First-principles data

[r2SCAN+rVV10] Si₂₅O₆₂.₅Pb₁₂.₅ glass (remark: a learned potential made the glass; this method failed its lab check; its conductivities tend to be low): Allen-Feldman thermal conductivity at 300 K = 0.519 W/(m K), thermal diffusivity at 300 K = 0.299 mm²/s
[r2SCAN+rVV10] germanium-tellurium-sulfur glass (8 at.% Ge, 60 at.% Te and 32 at.% S) (remark: a learned potential made the glass; this method failed its lab check; its conductivities tend to be low): Allen-Feldman thermal conductivity at 300 K = 0.137 W/(m K), thermal diffusivity at 300 K = 0.114 mm²/s
[r2SCAN+rVV10] amorphous GeSe4 (remark: a learned potential made the glass; this method failed its lab check; its conductivities tend to be low): Allen-Feldman thermal conductivity at 300 K = 0.132 W/(m K), thermal diffusivity at 300 K = 0.105 mm²/s
[r2SCAN+rVV10] gallium-antimony-tellurium glass (23 at.% Ga, 30 at.% Sb and 47 at.% Te) (remark: a learned potential made the glass; this method failed its lab check; its conductivities tend to be low): Allen-Feldman thermal conductivity at 300 K = 0.149 W/(m K), thermal diffusivity at 300 K = 0.122 mm²/s
[r2SCAN+rVV10] La₂₄.₃Al₁₉.₁O₃₉.₆N₁₇ glass (remark: a learned potential made the glass; this method failed its lab check; its conductivities tend to be low): Allen-Feldman thermal conductivity at 300 K = 0.750 W/(m K), thermal diffusivity at 300 K = 0.357 mm²/s
[r2SCAN+rVV10] arsenic-tellurium-selenium glass (19 at.% As, 34 at.% Te and 47 at.% Se) (remark: a learned potential made the glass; this method failed its lab check; its conductivities tend to be low): Allen-Feldman thermal conductivity at 300 K = 0.137 W/(m K), thermal diffusivity at 300 K = 0.110 mm²/s
[r2SCAN+rVV10] IGTO glass (Ga:In:Sn = 37:32:31) (remark: a learned potential made the glass; this method failed its lab check; its conductivities tend to be low): Allen-Feldman thermal conductivity at 300 K = 0.796 W/(m K), thermal diffusivity at 300 K = 0.319 mm²/s
[r2SCAN+rVV10] amorphous B42Si29H16N13 at 2.162 g/cm³ (remark: a learned potential made the glass; this method failed its lab check; its conductivities tend to be low): Allen-Feldman thermal conductivity at 300 K = 0.763 W/(m K), thermal diffusivity at 300 K = 0.385 mm²/s
[r2SCAN+rVV10] La₂₃Al₁₂.₆Sr₇.₈O₄₇.₆N₉.₁ glass (remark: a learned potential made the glass; this method failed its lab check; its conductivities tend to be low): Allen-Feldman thermal conductivity at 300 K = 0.694 W/(m K), thermal diffusivity at 300 K = 0.343 mm²/s
[r2SCAN+rVV10] germanium-silicon-tellurium-selenium glass (31 at.% Ge, 22 at.% Si, 30 at.% Te and 17 at.% Se) (remark: a learned potential made the glass; this method failed its lab check; its conductivities tend to be low): Allen-Feldman thermal conductivity at 300 K = 0.157 W/(m K), thermal diffusivity at 300 K = 0.122 mm²/s
[r2SCAN+rVV10] (Si₀.₇₈Zr₀.₂₂)O₂ glass (remark: a learned potential made the glass; this method failed its lab check; its conductivities tend to be low): Allen-Feldman thermal conductivity at 300 K = 0.751 W/(m K), thermal diffusivity at 300 K = 0.417 mm²/s
[r2SCAN+rVV10] Zr₂₀Hf₁₄Ba₃O₄₇.₃N₁₅.₈ glass (remark: a learned potential made the glass; this method failed its lab check; its conductivities tend to be low): Allen-Feldman thermal conductivity at 300 K = 0.807 W/(m K), thermal diffusivity at 300 K = 0.341 mm²/s
[r2SCAN+rVV10] Ta₂₀.₆Bi₅.₂Si₄.₉O₆₉.₂ glass (remark: a learned potential made the glass; this method failed its lab check; its conductivities tend to be low): Allen-Feldman thermal conductivity at 300 K = 0.618 W/(m K), thermal diffusivity at 300 K = 0.294 mm²/s
[r2SCAN+rVV10] Zr₁₅.₆Ta₈.₁Si₅.₂Y₃.₆O₆₇.₄ glass (remark: a learned potential made the glass; this method failed its lab check; its conductivities tend to be low): Allen-Feldman thermal conductivity at 300 K = 0.823 W/(m K), thermal diffusivity at 300 K = 0.354 mm²/s
[r2SCAN+rVV10] Zr₂₃.₉Al₁₁.₃O₆₄.₈ glass (remark: a learned potential made the glass; this method failed its lab check; its conductivities tend to be low): Allen-Feldman thermal conductivity at 300 K = 1.06 W/(m K), thermal diffusivity at 300 K = 0.422 mm²/s
[r2SCAN+rVV10] amorphous Zn30Sn28In24Ga18 oxide (remark: a learned potential made the glass; this method failed its lab check; its conductivities tend to be low): Allen-Feldman thermal conductivity at 300 K = 0.824 W/(m K), thermal diffusivity at 300 K = 0.316 mm²/s
[r2SCAN+rVV10] amorphous Sn45In35Zr14Ge6 oxide (remark: a learned potential made the glass; this method failed its lab check; its conductivities tend to be low): Allen-Feldman thermal conductivity at 300 K = 0.828 W/(m K), thermal diffusivity at 300 K = 0.335 mm²/s
[r2SCAN+rVV10] amorphous Ga17Se55Te28 (remark: a learned potential made the glass; this method failed its lab check; its conductivities tend to be low): Allen-Feldman thermal conductivity at 300 K = 0.144 W/(m K), thermal diffusivity at 300 K = 0.111 mm²/s
[r2SCAN+rVV10] amorphous Si60H30C10 at 1.992 g/cm³ (remark: a learned potential made the glass; the alloy has partly unmixed; this method failed its lab check; its conductivities tend to be low): Allen-Feldman thermal conductivity at 300 K = 0.548 W/(m K), thermal diffusivity at 300 K = 0.322 mm²/s
[r2SCAN+rVV10] Hf₁₈.₄Zr₁₂.₅Al₅.₉O₄₈.₇N₁₄.₆ glass (remark: a learned potential made the glass; this method failed its lab check; its conductivities tend to be low): Allen-Feldman thermal conductivity at 300 K = 0.850 W/(m K), thermal diffusivity at 300 K = 0.342 mm²/s
[r2SCAN+rVV10] Sn₂₃.₄W₅.₃Mg₄.₃O₆₇ glass (remark: a learned potential made the glass; this method failed its lab check; its conductivities tend to be low): Allen-Feldman thermal conductivity at 300 K = 0.717 W/(m K), thermal diffusivity at 300 K = 0.304 mm²/s
[r2SCAN+rVV10] silicon-tellurium-selenium glass (39 at.% Si, 11 at.% Te and 50 at.% Se) (remark: a learned potential made the glass; this method failed its lab check; its conductivities tend to be low): Allen-Feldman thermal conductivity at 300 K = 0.157 W/(m K), thermal diffusivity at 300 K = 0.133 mm²/s
[r2SCAN+rVV10] IGTO glass (In:Sn:Ga = 39:39:22) (remark: a learned potential made the glass; this method failed its lab check; its conductivities tend to be low): Allen-Feldman thermal conductivity at 300 K = 0.808 W/(m K), thermal diffusivity at 300 K = 0.324 mm²/s
[r2SCAN+rVV10] Si₂₆.₂Ca₅.₇Al₃.₉O₆₄.₁ glass (remark: a learned potential made the glass; this method failed its lab check; its conductivities tend to be low): Allen-Feldman thermal conductivity at 300 K = 0.855 W/(m K), thermal diffusivity at 300 K = 0.481 mm²/s
[r2SCAN+rVV10] amorphous Ta58Bi19Ti16Hf7 oxide (remark: a learned potential made the glass; this method failed its lab check; its conductivities tend to be low): Allen-Feldman thermal conductivity at 300 K = 0.684 W/(m K), thermal diffusivity at 300 K = 0.299 mm²/s
[r2SCAN+rVV10] amorphous Nb78La22 oxide (remark: a learned potential made the glass; this method failed its lab check; its conductivities tend to be low): Allen-Feldman thermal conductivity at 300 K = 0.733 W/(m K), thermal diffusivity at 300 K = 0.335 mm²/s
[r2SCAN+rVV10] Ta₁₁.₄Zr₁₀Y₆.₇Sc₅.₄O₆₆.₆ glass (remark: a learned potential made the glass; this method failed its lab check; its conductivities tend to be low): Allen-Feldman thermal conductivity at 300 K = 0.859 W/(m K), thermal diffusivity at 300 K = 0.356 mm²/s
[r2SCAN+rVV10] amorphous Sb35Ag7Se58 (remark: a learned potential made the glass; this method failed its lab check; its conductivities tend to be low): Allen-Feldman thermal conductivity at 300 K = 0.185 W/(m K), thermal diffusivity at 300 K = 0.134 mm²/s
[r2SCAN+rVV10] amorphous Zn61Sn32Al7 oxide (remark: a learned potential made the glass; this method failed its lab check; its conductivities tend to be low): Allen-Feldman thermal conductivity at 300 K = 0.808 W/(m K), thermal diffusivity at 300 K = 0.304 mm²/s
[r2SCAN+rVV10] Sn₁₆.₂Zn₈.₃Ge₇.₆Si₄O₆₃.₉ glass (remark: a learned potential made the glass; this method failed its lab check; its conductivities tend to be low): Allen-Feldman thermal conductivity at 300 K = 0.673 W/(m K), thermal diffusivity at 300 K = 0.288 mm²/s
[r2SCAN+rVV10] Hf₁₀.₄Zr₉.₇La₇Nb₆.₄O₆₆.₆ glass (remark: a learned potential made the glass; this method failed its lab check; its conductivities tend to be low): Allen-Feldman thermal conductivity at 300 K = 0.817 W/(m K), thermal diffusivity at 300 K = 0.347 mm²/s
[r2SCAN+rVV10] an amorphous solid of 70.0% TeO2, 19.0% WO3, 7.0% Na2O, 4.0% Nb2O5 by moles (remark: a learned potential made the glass; this method failed its lab check; its conductivities tend to be low): Allen-Feldman thermal conductivity at 300 K = 0.501 W/(m K), thermal diffusivity at 300 K = 0.238 mm²/s